DFT results

| crystal | space group | case | theory | E_vac − E_F [eV] |
|---|---|---|---|---|
| Ti2SnN | P63/mmc | (11-20) surface, 6.3 Å film | HSE03 | 3.88 |